Calculated properties

With r2SCAN+SOC, we obtain for free carriers (electrons) in MoSb₂O₆ (P1̄) a Seebeck coefficient S at T = 600 K and doping concentration 1e+18 cm⁻³ of -635 μV K⁻¹, a Seebeck coefficient S at T = 600 K and doping concentration 1e+19 cm⁻³ of -436 μV K⁻¹, a Seebeck coefficient S at T = 600 K and doping concentration 1e+20 cm⁻³ of -238 μV K⁻¹ and a Seebeck coefficient S at T = 600 K and doping concentration 1e+21 cm⁻³ of -53 μV K⁻¹.

With HSE06+SOC, we obtain for positive charge carriers (holes) in LiBa₂B₅O₁₀ (P2₁/m) a Seebeck coefficient S at T = 600 K and doping concentration 1e+18 cm⁻³ of 760 μV K⁻¹, a Seebeck coefficient S at T = 600 K and doping concentration 1e+19 cm⁻³ of 562 μV K⁻¹, a Seebeck coefficient S at T = 600 K and doping concentration 1e+20 cm⁻³ of 364 μV K⁻¹ and a Seebeck coefficient S at T = 600 K and doping concentration 1e+21 cm⁻³ of 168 μV K⁻¹.

Calculations on electrons in Zn5Te4S (Imm2) with r2SCAN+SOC yield a Seebeck coefficient S at T = 600 K and doping concentration 1e+18 cm⁻³ of -343 μV K⁻¹, a Seebeck coefficient S at T = 600 K and doping concentration 1e+19 cm⁻³ of -163 μV K⁻¹ and a Seebeck coefficient S at T = 600 K and doping concentration 1e+20 cm⁻³ of -71 μV K⁻¹.

With r2SCAN+SOC, we obtain for electrons in Mg2CdZn2S5 (I-4m2) a Seebeck coefficient S at T = 600 K and doping concentration 1e+18 cm⁻³ of -397 μV K⁻¹, a Seebeck coefficient S at T = 600 K and doping concentration 1e+19 cm⁻³ of -208 μV K⁻¹ and a Seebeck coefficient S at T = 600 K and doping concentration 1e+20 cm⁻³ of -67 μV K⁻¹.

Calculations on positive charge carriers (holes) in Li₃VO₄·6H₂O (R3) with r2SCAN+SOC (remark: The holes are so heavy that they may hop rather than move in bands, which the calculation assumes) yield a Seebeck coefficient S at T = 600 K and doping concentration 1e+18 cm⁻³ of 874 μV K⁻¹, a Seebeck coefficient S at T = 600 K and doping concentration 1e+19 cm⁻³ of 676 μV K⁻¹, a Seebeck coefficient S at T = 600 K and doping concentration 1e+20 cm⁻³ of 478 μV K⁻¹ and a Seebeck coefficient S at T = 600 K and doping concentration 1e+21 cm⁻³ of 277 μV K⁻¹.

With r2SCAN+SOC, we obtain for free carriers (electrons) in rhodium bromide (RhBr₃) (C2/m) (remark: The undoped crystal's own electrons and holes change the coefficient by 10 μV/K or more up to 10¹⁸ per cm³ at 900 K, and the second set's often at heavier doping and lower temperature too. Those values hang on the gap, and on giving electrons and holes the same relaxation time. r2SCAN usually makes a gap too narrow. HSE06 gives these bands a gap of 2.49 eV) a Seebeck coefficient S at T = 600 K and doping concentration 1e+18 cm⁻³ of -765 μV K⁻¹, a Seebeck coefficient S at T = 600 K and doping concentration 1e+19 cm⁻³ of -566 μV K⁻¹, a Seebeck coefficient S at T = 600 K and doping concentration 1e+20 cm⁻³ of -371 μV K⁻¹ and a Seebeck coefficient S at T = 600 K and doping concentration 1e+21 cm⁻³ of -193 μV K⁻¹.

With r2SCAN+SOC, we obtain for free carriers (electrons) in InOBr (Pmmn) a Seebeck coefficient S at T = 600 K and doping concentration 1e+18 cm⁻³ of -425 μV K⁻¹, a Seebeck coefficient S at T = 600 K and doping concentration 1e+19 cm⁻³ of -233 μV K⁻¹ and a Seebeck coefficient S at T = 600 K and doping concentration 1e+20 cm⁻³ of -82 μV K⁻¹.

With r2SCAN+SOC, we obtain for positive charge carriers (holes) in Ca₃Te₂S (P3̄m1) a Seebeck coefficient S at T = 600 K and doping concentration 1e+18 cm⁻³ of 490 μV K⁻¹, a Seebeck coefficient S at T = 600 K and doping concentration 1e+19 cm⁻³ of 296 μV K⁻¹, a Seebeck coefficient S at T = 600 K and doping concentration 1e+20 cm⁻³ of 130 μV K⁻¹ and a Seebeck coefficient S at T = 600 K and doping concentration 1e+21 cm⁻³ of 49 μV K⁻¹.

With HSE06+SOC, we obtain for free carriers (electrons) in CaBiSbO₆ (P3̄1c) a Seebeck coefficient S at T = 600 K and doping concentration 1e+18 cm⁻³ of -487 μV K⁻¹, a Seebeck coefficient S at T = 600 K and doping concentration 1e+19 cm⁻³ of -292 μV K⁻¹ and a Seebeck coefficient S at T = 600 K and doping concentration 1e+20 cm⁻³ of -123 μV K⁻¹.

Calculations on positive charge carriers (holes) in Sr₂ScO₃F (P4/nmm) with HSE06+SOC yield a Seebeck coefficient S at T = 600 K and doping concentration 1e+18 cm⁻³ of 687 μV K⁻¹, a Seebeck coefficient S at T = 600 K and doping concentration 1e+19 cm⁻³ of 488 μV K⁻¹, a Seebeck coefficient S at T = 600 K and doping concentration 1e+20 cm⁻³ of 291 μV K⁻¹ and a Seebeck coefficient S at T = 600 K and doping concentration 1e+21 cm⁻³ of 119 μV K⁻¹.

Calculations on free carriers (electrons) in InGeTaO₆ (P3̄1c) with r2SCAN+SOC yield a Seebeck coefficient S at T = 600 K and doping concentration 1e+18 cm⁻³ of -493 μV K⁻¹, a Seebeck coefficient S at T = 600 K and doping concentration 1e+19 cm⁻³ of -301 μV K⁻¹, a Seebeck coefficient S at T = 600 K and doping concentration 1e+20 cm⁻³ of -152 μV K⁻¹ and a Seebeck coefficient S at T = 600 K and doping concentration 1e+21 cm⁻³ of -93 μV K⁻¹.

Calculations on electrons in LiNbO3-type PbZnO3 (R3c) with HSE06+SOC yield a Seebeck coefficient S at T = 600 K and doping concentration 1e+18 cm⁻³ of -376 μV K⁻¹, a Seebeck coefficient S at T = 600 K and doping concentration 1e+19 cm⁻³ of -190 μV K⁻¹ and a Seebeck coefficient S at T = 600 K and doping concentration 1e+20 cm⁻³ of -60 μV K⁻¹.

With r2SCAN+SOC, we obtain for free carriers (electrons) in SnP₂Se₃S₃ (R3) (remark: The undoped crystal's own electrons and holes change the coefficient by 10 μV/K or more up to 10¹⁸ per cm³ at 900 K, and the second set's often at heavier doping and lower temperature too. Those values hang on the gap, and on giving electrons and holes the same relaxation time. r2SCAN usually makes a gap too narrow. HSE06 gives these bands a gap of 1.51 eV) a Seebeck coefficient S at T = 600 K and doping concentration 1e+18 cm⁻³ of -550 μV K⁻¹, a Seebeck coefficient S at T = 600 K and doping concentration 1e+19 cm⁻³ of -359 μV K⁻¹, a Seebeck coefficient S at T = 600 K and doping concentration 1e+20 cm⁻³ of -209 μV K⁻¹ and a Seebeck coefficient S at T = 600 K and doping concentration 1e+21 cm⁻³ of -98 μV K⁻¹.

With r2SCAN+SOC, we obtain for positive charge carriers (holes) in SrCaZnSbP (Cmc2₁) (remark: The undoped crystal's own electrons and holes change the coefficient by 10 μV/K or more up to 10¹⁸ per cm³ at 600 K and up to 10¹⁹ at 900 K, and the second set's often at heavier doping and lower temperature too. Those values hang on the gap, and on giving electrons and holes the same relaxation time. r2SCAN usually makes a gap too narrow. HSE06 gives these bands a gap of 0.61 eV) a Seebeck coefficient S at T = 600 K and doping concentration 1e+18 cm⁻³ of 231 μV K⁻¹, a Seebeck coefficient S at T = 600 K and doping concentration 1e+19 cm⁻³ of 238 μV K⁻¹ and a Seebeck coefficient S at T = 600 K and doping concentration 1e+20 cm⁻³ of 94 μV K⁻¹.

With HSE06+SOC, we obtain for positive charge carriers (holes) in ordered Hg₀.₅Cd₀.₅Se (Cm) a Seebeck coefficient S at T = 600 K and doping concentration 1e+18 cm⁻³ of 562 μV K⁻¹, a Seebeck coefficient S at T = 600 K and doping concentration 1e+19 cm⁻³ of 392 μV K⁻¹, a Seebeck coefficient S at T = 600 K and doping concentration 1e+20 cm⁻³ of 207 μV K⁻¹ and a Seebeck coefficient S at T = 600 K and doping concentration 1e+21 cm⁻³ of 82 μV K⁻¹.

Calculations on electrons in CdZn3Te4 (P-43m) with r2SCAN+SOC yield a Seebeck coefficient S at T = 600 K and doping concentration 1e+18 cm⁻³ of -308 μV K⁻¹, a Seebeck coefficient S at T = 600 K and doping concentration 1e+19 cm⁻³ of -136 μV K⁻¹ and a Seebeck coefficient S at T = 600 K and doping concentration 1e+20 cm⁻³ of -65 μV K⁻¹.

Calculations on free carriers (electrons) in PbSO₃ (P2₁/m) with HSE06+SOC yield a Seebeck coefficient S at T = 600 K and doping concentration 1e+18 cm⁻³ of -683 μV K⁻¹, a Seebeck coefficient S at T = 600 K and doping concentration 1e+19 cm⁻³ of -485 μV K⁻¹, a Seebeck coefficient S at T = 600 K and doping concentration 1e+20 cm⁻³ of -294 μV K⁻¹ and a Seebeck coefficient S at T = 600 K and doping concentration 1e+21 cm⁻³ of -137 μV K⁻¹.

With HSE06+SOC, we obtain for electrons in SbTeSe (C2/m) a Seebeck coefficient S at T = 600 K and doping concentration 1e+18 cm⁻³ of -76 μV K⁻¹, a Seebeck coefficient S at T = 600 K and doping concentration 1e+19 cm⁻³ of -217 μV K⁻¹, a Seebeck coefficient S at T = 600 K and doping concentration 1e+20 cm⁻³ of -137 μV K⁻¹ and a Seebeck coefficient S at T = 600 K and doping concentration 1e+21 cm⁻³ of -64 μV K⁻¹.

Calculations on electrons in MgZn7O8 (P3m1) with r2SCAN+SOC yield a Seebeck coefficient S at T = 600 K and doping concentration 1e+18 cm⁻³ of -396 μV K⁻¹, a Seebeck coefficient S at T = 600 K and doping concentration 1e+19 cm⁻³ of -207 μV K⁻¹ and a Seebeck coefficient S at T = 600 K and doping concentration 1e+20 cm⁻³ of -69 μV K⁻¹.

With HSE06+SOC, we obtain for positive charge carriers (holes) in CuAlSeS (Cc) a Seebeck coefficient S at T = 600 K and doping concentration 1e+18 cm⁻³ of 630 μV K⁻¹, a Seebeck coefficient S at T = 600 K and doping concentration 1e+19 cm⁻³ of 434 μV K⁻¹, a Seebeck coefficient S at T = 600 K and doping concentration 1e+20 cm⁻³ of 255 μV K⁻¹ and a Seebeck coefficient S at T = 600 K and doping concentration 1e+21 cm⁻³ of 140 μV K⁻¹.

With HSE06+SOC, we obtain for free carriers (electrons) in GeAs₂O₇ (P1̄) a Seebeck coefficient S at T = 600 K and doping concentration 1e+18 cm⁻³ of -477 μV K⁻¹, a Seebeck coefficient S at T = 600 K and doping concentration 1e+19 cm⁻³ of -282 μV K⁻¹ and a Seebeck coefficient S at T = 600 K and doping concentration 1e+20 cm⁻³ of -113 μV K⁻¹.

Calculations on positive charge carriers (holes) in Sr₄BiSbO (I4mm) with r2SCAN+SOC (remark: The undoped crystal's own electrons and holes change the coefficient by 10 μV/K or more up to 10¹⁸ per cm³ at 900 K, and the second set's often at heavier doping and lower temperature too. Those values hang on the gap, and on giving electrons and holes the same relaxation time. r2SCAN usually makes a gap too narrow. HSE06 gives these bands a gap of 1.11 eV) yield a Seebeck coefficient S at T = 600 K and doping concentration 1e+18 cm⁻³ of 518 μV K⁻¹, a Seebeck coefficient S at T = 600 K and doping concentration 1e+19 cm⁻³ of 323 μV K⁻¹, a Seebeck coefficient S at T = 600 K and doping concentration 1e+20 cm⁻³ of 151 μV K⁻¹ and a Seebeck coefficient S at T = 600 K and doping concentration 1e+21 cm⁻³ of 42 μV K⁻¹.

With r2SCAN+SOC, we obtain for positive charge carriers (holes) in 4H-ZnS a Seebeck coefficient S at T = 600 K and doping concentration 1e+18 cm⁻³ of 667 μV K⁻¹, a Seebeck coefficient S at T = 600 K and doping concentration 1e+19 cm⁻³ of 469 μV K⁻¹, a Seebeck coefficient S at T = 600 K and doping concentration 1e+20 cm⁻³ of 275 μV K⁻¹ and a Seebeck coefficient S at T = 600 K and doping concentration 1e+21 cm⁻³ of 107 μV K⁻¹.

Calculations on positive charge carriers (holes) in indium tantalum oxide (InTaO₃) (C2/m) with r2SCAN+SOC yield a Seebeck coefficient S at T = 600 K and doping concentration 1e+18 cm⁻³ of 745 μV K⁻¹, a Seebeck coefficient S at T = 600 K and doping concentration 1e+19 cm⁻³ of 547 μV K⁻¹, a Seebeck coefficient S at T = 600 K and doping concentration 1e+20 cm⁻³ of 348 μV K⁻¹ and a Seebeck coefficient S at T = 600 K and doping concentration 1e+21 cm⁻³ of 146 μV K⁻¹.

With HSE06+SOC, we obtain for positive charge carriers (holes) in zinc gold oxide (ZnAu₂O₄) (I4₁/a) a Seebeck coefficient S at T = 600 K and doping concentration 1e+18 cm⁻³ of 764 μV K⁻¹, a Seebeck coefficient S at T = 600 K and doping concentration 1e+19 cm⁻³ of 566 μV K⁻¹, a Seebeck coefficient S at T = 600 K and doping concentration 1e+20 cm⁻³ of 367 μV K⁻¹ and a Seebeck coefficient S at T = 600 K and doping concentration 1e+21 cm⁻³ of 169 μV K⁻¹.

With r2SCAN+SOC, we obtain for free carriers (electrons) in strontium aluminum silicide (SrAl₂Si₂) (P3̄m1) (remark: The undoped crystal's own electrons and holes change the coefficient by 10 μV/K or more up to 10²⁰ per cm³ at 300 K, up to 10²⁰ at 600 K and up to 10²⁰ at 900 K, and the second set's often at heavier doping and lower temperature too. Those values hang on the overlap, and on giving electrons and holes the same relaxation time. r2SCAN can close a real gap. HSE06 gives these bands no gap) a Seebeck coefficient S at T = 600 K and doping concentration 1e+18 cm⁻³ of -51 μV K⁻¹, a Seebeck coefficient S at T = 600 K and doping concentration 1e+19 cm⁻³ of -53 μV K⁻¹, a Seebeck coefficient S at T = 600 K and doping concentration 1e+20 cm⁻³ of -62 μV K⁻¹ and a Seebeck coefficient S at T = 600 K and doping concentration 1e+21 cm⁻³ of -54 μV K⁻¹.

With r2SCAN+SOC, we obtain for positive charge carriers (holes) in Cu₃PS₄ (I4̄2m) (remark: The undoped crystal's own electrons and holes change the coefficient by 10 μV/K or more up to 10¹⁸ per cm³ at 900 K, and the second set's often at heavier doping and lower temperature too. Those values hang on the gap, and on giving electrons and holes the same relaxation time. r2SCAN usually makes a gap too narrow. HSE06 gives these bands a gap of 2.11 eV) a Seebeck coefficient S at T = 600 K and doping concentration 1e+18 cm⁻³ of 782 μV K⁻¹, a Seebeck coefficient S at T = 600 K and doping concentration 1e+19 cm⁻³ of 584 μV K⁻¹, a Seebeck coefficient S at T = 600 K and doping concentration 1e+20 cm⁻³ of 388 μV K⁻¹ and a Seebeck coefficient S at T = 600 K and doping concentration 1e+21 cm⁻³ of 201 μV K⁻¹.

Calculations on positive charge carriers (holes) in AlAsO₄ (I4̄) with r2SCAN+SOC (remark: The holes are so heavy that they may hop rather than move in bands, which the calculation assumes) yield a Seebeck coefficient S at T = 600 K and doping concentration 1e+18 cm⁻³ of 931 μV K⁻¹, a Seebeck coefficient S at T = 600 K and doping concentration 1e+19 cm⁻³ of 732 μV K⁻¹, a Seebeck coefficient S at T = 600 K and doping concentration 1e+20 cm⁻³ of 534 μV K⁻¹ and a Seebeck coefficient S at T = 600 K and doping concentration 1e+21 cm⁻³ of 335 μV K⁻¹.

Calculations on positive charge carriers (holes) in cadmium sulfide (CdS) (R3m) with r2SCAN+SOC yield a Seebeck coefficient S at T = 600 K and doping concentration 1e+18 cm⁻³ of 683 μV K⁻¹, a Seebeck coefficient S at T = 600 K and doping concentration 1e+19 cm⁻³ of 485 μV K⁻¹, a Seebeck coefficient S at T = 600 K and doping concentration 1e+20 cm⁻³ of 290 μV K⁻¹ and a Seebeck coefficient S at T = 600 K and doping concentration 1e+21 cm⁻³ of 116 μV K⁻¹.

With HSE06+SOC, we obtain for free carriers (electrons) in magnesium hafnium platinum antimonide (MgHfPt₂Sb₂) (I4̄2d) a Seebeck coefficient S at T = 600 K and doping concentration 1e+18 cm⁻³ of -55 μV K⁻¹, a Seebeck coefficient S at T = 600 K and doping concentration 1e+19 cm⁻³ of -136 μV K⁻¹ and a Seebeck coefficient S at T = 600 K and doping concentration 1e+20 cm⁻³ of -85 μV K⁻¹.

With r2SCAN+SOC, we obtain for positive charge carriers (holes) in scheelite-type AgTcO₄ a Seebeck coefficient S at T = 600 K and doping concentration 1e+18 cm⁻³ of 829 μV K⁻¹, a Seebeck coefficient S at T = 600 K and doping concentration 1e+19 cm⁻³ of 631 μV K⁻¹, a Seebeck coefficient S at T = 600 K and doping concentration 1e+20 cm⁻³ of 432 μV K⁻¹ and a Seebeck coefficient S at T = 600 K and doping concentration 1e+21 cm⁻³ of 233 μV K⁻¹.

With HSE06+SOC, we obtain for free carriers (electrons) in SrAl₂GeO₆ (C2/c) a Seebeck coefficient S at T = 600 K and doping concentration 1e+18 cm⁻³ of -477 μV K⁻¹, a Seebeck coefficient S at T = 600 K and doping concentration 1e+19 cm⁻³ of -282 μV K⁻¹ and a Seebeck coefficient S at T = 600 K and doping concentration 1e+20 cm⁻³ of -112 μV K⁻¹.